First-principles data

With optB88-vdW//rev-vdW-DF2, we obtain for theta-copper dialuminide (space group I4/mcm) an enthalpy of formation at 298 K (harmonic approximation) of -0.168 eV/atom.

Calculations on an O atom (neighbours Zn at 1.90 Å (which has 3 O), Ga at 1.96 Å (5 O), In at 2.23 Å (5 O), In at 2.49 Å (5 O); 3.26 Å from the defect) at an O vacancy (charge +2; the missing O was bonded to 1 Ga and 2 Zn; nearest metals Zn at 2.1 Å, Zn at 3.1 Å, Zn at 3.3 Å, Zn at 3.4 Å and In at 3.4 Å) in low-density non-crystalline InGaZnO4 (mass density 5.24 g/cm³) (1 eV smearing, energy calibration from the experimental ZnO peak position) with r2SCAN with half a core hole (remark: such values missed their lab check; a learned potential made the glass; includes a lasting rearrangement of the glass) yield a photon energy at which the O K-edge absorption cross section first reaches 0.25 Mb of 531.28 eV, a normalized first moment of the O K-edge XAS spectrum over 528–548 eV of 538.71 eV, an O K-edge NEXAFS peak position (1st of 2) of 534.5 eV and an energy of the 2nd of 2 peaks in the O K-edge XANES of 538.5 eV.

Calculations on a near-interface Ge vacancy in SiO2/Si0.75Ge0.25(001) (Si0.75Ge0.25 pseudomorphic to Si) (2.1 Å into the Si0.75Ge0.25 from interface 1, at a site bonded to 1 Ge + 3 Si, Fermi level at the VBM of Si0.75Ge0.25, against Ge) with HSE06 (remark: one site in one model; a lower state of another sort isn't counted; not checked against measurements) yield a formation energy, charge state -1 of 2.76 eV.

With scalar-relativistic r2SCAN, we obtain for an isolated pair of neutral Be and I atoms (lowest electronic state found) an energy of the highest occupied orbital at an internuclear distance of 0.125 Å of -2.27 eV, an energy of the highest occupied orbital at an internuclear distance of 0.15 Å of -2.25 eV, an energy of the highest occupied orbital at an internuclear distance of 0.2 Å of -2.25 eV, an energy of the highest occupied orbital at an internuclear distance of 0.25 Å of -1.02 eV, an energy of the highest occupied orbital at an internuclear distance of 0.35 Å of -2.32 eV and an energy of the highest occupied orbital at an internuclear distance of 0.4 Å of -2.44 eV.